1. gaseous Co(C6H12N3OS)3 (C6H12N3OS has SMILES CN(C)C(=O)N=C([S-])N(C)C), from the crystal with space group P21/c, 4 formula units per primitive cell: r2SCAN on an unrelaxed geometry taken from a crystal energy of the S = 1 state relative to the S = 0 state 100 kJ/mol, energy of the S = 2 state relative to the S = 0 state 157 kJ/mol